First-principles data

Within r2SCAN+rVV10, CsMgBi (P4/nmm) is found to have a net magnetic moment of 0.00 μB/atom.